First-principles data

At the transition-state theory on HSE06-D3(BJ)//r2SCAN+rVV10 level, the reaction PH3(g) → PH2* + H* (dissociative adsorption; PH2 goes to the Ga atom and H to the P atom) at the two atoms of one dimer (bare Ga and bare P) on bare GaP (001) slab with a mixed-dimer 2×4 reconstruction (2.36 nm² cell) (remark: r2SCAN+rVV10 missed its lab check on barriers) shows a common logarithm of the barrier-crossing frequency per free site, in s⁻¹, from the gas at 1 Torr and 400 °C of 0.9, a common logarithm of the barrier-crossing frequency per free site, in s⁻¹, from the gas at 1 Torr and 550 °C of 1.3, a common logarithm of the barrier-crossing frequency per free site, in s⁻¹, from the gas at 1 Torr and 700 °C of 1.6, a lg(k/s⁻¹), adsorbed state → TS, at 400 °C of 5.7, a lg(k/s⁻¹), adsorbed state → TS, at 550 °C of 6.9 and a lg(k/s⁻¹), adsorbed state → TS, at 700 °C of 7.8.
According to r2SCAN+rVV10//rev-vdW-DF2, N2H4* + Cl* → NH2NH* + HCl* on Mo(110) (5.3 Cl/nm² precoverage) (1.12 nm² cell) (remark: the same calculation in rev-vdW-DF2 missed its lab check on clean surfaces' barriers; an adsorbed state may be short-lived; the layer rearranges into a higher form than its reference, and a lower one may exist) has a reverse activation barrier from the separately adsorbed products of 0.50 eV.
According to HISS, an ordinary near-interface As–As bond in Al2O3/In0.5Ga0.5As(001) (As-terminated substrate) (1.2 Å into the In0.5Ga0.5As from interface 1, the upper As-terminated (001) face of In0.5Ga0.5As against Al2O3, total charge 0, reaction: among the atoms of As-As + H2O, a step that breaks As-Al and O-H and forms As-H) (remark: one path at one site in one model; not checked against measurements) has an energy difference between final and initial states, E_f − E_i of -0.52 eV.
According to r2SCAN+rVV10, the reaction C2F3O2* → C2F3O* + O* at a full inhibitor layer of CF3COOH (bound by CF3COOH → C2O2F3* + ½ H2; 6.3 per nm²) on bare (0001) face of ruthenium (1.57 nm² cell) has a d_TS(C–O) of the bond cleaved in the reaction of 1.70 Å and a lower bound on the imaginary frequency along the reaction coordinate at the transition state of 418 cm-1.